Simulation summary

Compound, Space group, System, Method, Remark, Result, expt.
tetragonal Nb7Mo(100) surface, No. 139, 4.6 Å film, DFT-PBEsol, -, work function 4.49 eV, -
HfTa2Nb2, -, "thin (0001)-oriented layer, about 10 Å thick (on the ordered crystal's own axes), with Mo for the outermost Ta", rev-vdW-DF2, -, density of states within about 0.2 eV of the Fermi level 1.186 states/eV per atom, -
orthorhombic RuCo4Ni3, No. 25, -, PET-OMat-S (machine-learned potential), -, energy of formation 0.07 eV per atom, -
rhombohedral Sb2Se2Te, No. 160, -, DD-r2SCANH, -, calculated widest gap near the Fermi level 0.616 eV; calculated gap between filled and empty levels 0.616 eV, -
trigonal Zr2Ni4GaSb(10-10) surface, No. 164, 10.7 Å film, DFT-HSE06, -, work function 3.48 eV, -
orthorhombic Sr2Pd5Au5, No. 47, "Na_Sr (next to 6 Au and 12 Pd), 1 in 4", MACE-MPA-0 (machine-learned potential), -, substitution energy 1.96 eV, -
tetragonal WMo4Si3, No. 140, -, DFT-HSE06, doubtful: it includes the strain energy of another functional's geometry, energy of formation -0.36 eV per atom, -
orthorhombic WMoSSe3, No. 25, "P_S, 1 in 8", DFT-r2SCAN, doubtful, net spin moment of the cell 0.247 μB; largest spin moment on one atom 0.047 μB, -
hexagonal Hf4GeC2S, No. 187, "V_Hf^{0} (site 2 of 2), 32-atom cell", DFT-PBEsol, -, density of states within about 0.4 eV of the Fermi level 0.277 states/eV per atom, -
monoclinic LaCO(010) surface, No. 12, 7.9 Å film, HSE06@PBE, -, electron affinity 0.94 eV, -
trigonal MgPbSnSe3, No. 156, -, DFT-HSE06, -, calculated smallest direct gap 0.653 eV; hole mass (harmonic mean over directions) 0.184 m_e, -
hexagonal Bi2Ge3O9, No. 176, "Ru_Ge, 1 in 6", DFT-HSE06, -, calculated widest gap near the Fermi level 2.765 eV; calculated gap between filled and empty levels 2.765 eV, -
FeTa2S6, Cm, -, rVV10, -, calculated band gap 1.15 eV, -
hexagonal VIrGa(10-10) surface, No. 189, 6.2 Å film, DFT-PBEsol, -, work function 4.71 eV, -
trigonal CrHfCN, No. 156, "V_Hf^{0} (next to 3 C and 3 N), 48-atom cell, from the pure elements", DFT-PBEsol, -, defect formation energy 5.87 eV, -
Zr2Al3, P4/m, "(110) surface, 14.0 Å film", DFT-PBEsol, -, work function 3.70 eV, -
MnCoSb, Fm-3m, -, DFT-r2SCAN, -, density of states within about 0.4 eV of the Fermi level 0.411 states/eV per atom; spin polarisation near the Fermi level 18.53 %; largest spin moment on one atom 3.969 μB, -
trigonal NbW2SnS8, No. 156, -, rev-vdW-DF2, -, density of states within about 0.4 eV of the Fermi level 0.242 states/eV per atom, -
triclinic Na4MgSiGeSe6, No. 1, -, SevenNet-l3i5 (machine-learned potential), -, energy of formation -0.92 eV per atom, -
hcp Ba(10-10) surface, -, 7.5 Å film, DFT-PBEsol, -, mean distance to the nearest neighbour 4.224 Å; distance between the film's outermost nuclei 4.939 Å; shortest distance between two atoms 4.224 Å, -
tetragonal Pt3Ni2Au, No. 123, -, MACE-MPA-0 (machine-learned potential), -, shear modulus (Hill average) 60.07 GPa; Young's modulus (Hill average) 164.3 GPa; elastic constant C11 319.1 GPa; elastic constant C12 133.7 GPa; elastic constant C13 177.5 GPa; elastic constant C33 250.2 GPa, -
monoclinic RuCu5(100) surface, No. 12, 15.4 Å film, DFT-PBEsol, -, density of states within about 0.2 eV of the Fermi level 0.559 states/eV per atom, -
SrCu3, -, "thin (11-20)-oriented layer, about 10 Å thick, with Ag for the outermost Cu", vdW-DF2, -, work function 3.84 eV, -
tetragonal MgY2Sc, No. 123, -, optPBE-vdW, -, bulk modulus 42 GPa, -
β-GaS, P63/mmc, "Zr substituting for Ga, 1 in 16", PBEsol+SOC, -, calculated widest gap near the Fermi level 0.833 eV; calculated gap between filled and empty levels 0.000 eV, undoped GaS (P63/mmc): band gap 2.53 eV
rhombohedral CuO2Br(11-20) surface, No. 166, 9.4 Å film, DFT-PBEsol, -, mean distance to the nearest neighbour 1.942 Å; distance between the film's outermost nuclei 7.970 Å; shortest distance between two atoms 1.857 Å, -
In2Al2AsSb3, P3m1, "(11-20) surface, 4.4 Å film", EV93, -, electron affinity 3.20 eV, -
hexagonal La2O3, -, "Pb_La, 1 in 18", DFT-HSE06, -, calculated widest gap near the Fermi level 3.207 eV; calculated gap between filled and empty levels 1.205 eV; net spin moment of the cell 1 μB; largest spin moment on one atom 0.168 μB, undoped La2O3 (P-3m1): band gap 5.5 eV
monoclinic Rb2NbF2Br4, No. 12, -, DFT-PBEsol, "doubtful: a missing or small moment may come from starting with too little spin, or none", calculated band gap 0.00 eV, -
orthorhombic RbBeCl3, No. 36, -, DFT-r2SCAN, -, calculated widest gap near the Fermi level 6.070 eV; calculated gap between filled and empty levels 6.070 eV, -
Pt2CuIn, I4/mmm, -, DFT-r2SCAN, -, lattice constant a 4.063 Å; lattice constant c 7.468 Å, -
trigonal NbVP, No. 157, "Mo_V, 1 in 9", DFT (LDA), doubtful: it includes the strain energy of another functional's geometry, substitution energy 0.55 eV, -